Calculated properties

Compound	Symmetry	Functional	Result
K2SrCdCl6	Fm-3m, #225	DFT (PBEsol)	formation energy -1.85 eV per atom
TaWMo	Amm2, #38	SG4	D(E) averaged from about 0.2 eV below to about 0.2 eV above EF 0.465 states/eV per atom